DFT results

Within HSE06 ΔSCF on r2SCAN+rVV10 geometries, a surface O atom (bonded to H and Si, and to Mg of the adsorbate; 0.2 Å below the adsorbate-free surface's top heavy atom) beside the adsorbed product of the step O-H* + O-Mg(C5H5)* → (O)2Mg* + CpH (earlier: MgCp2 binds at O-H and loses Cp as CpH) on amorphous SiO2 with 4.1 OH groups/nm² (adsorbed at a surface density of 0.69 × 10¹⁴ per cm²) (remark: its lab check passed, but had no case like this; one small patch, and a learned potential made the glass; the surface is metastable, as it has a lower form; the product may have lower forms) is found to have a core-level O 1s binding energy (from the vacuum level of the adsorbate-free surface, calibrated to one measured line) of 539.92 eV and a core-level O 1s binding-energy shift (relative to the substrate's own line) of 1.75 eV.
A surface O atom (bonded to 3 Hf, and to Zr of the adsorbate; 1.3 Å below the adsorbate-free surface's top heavy atom) beside the adsorbed product of the step O-H* + Zr(NMe2)4 → O-Zr(NMe2)3* + HNMe2 on hydroxylated monoclinic HfO2(-111), with 2.3 terminal OH and 2.3 bridging OH per nm² (coverage 0.76 per nm²) was studied in PBEsol ΔSCF on r2SCAN+rVV10 geometries (remark: its lab check passed, but had no case like this; the product may have lower forms), where its core-level O 1s binding energy (from the vacuum level of the adsorbate-free surface, calibrated to one measured line) equals 535.21 eV and its core-level O 1s binding-energy shift (relative to the substrate's own line) equals -0.14 eV.